According to r2SCAN+rVV10, Bi2O2Se (bismuth oxyselenide) (space group I4/mmm, No. 139) has a magnetic moment of 0.00 Bohr magnetons per atom.

At the r²SCAN level, Cs5GdO4 (space group I-4, No. 82) (remark: the magnetic order is undecided) shows a magnetic moment of 0.70 Bohr magnetons per atom.